compound & symmetry & theory & computed band gap [eV] \\
\hline
GaSc2N3 & Pmmm & r2SCAN meta-GGA & 1.01 \\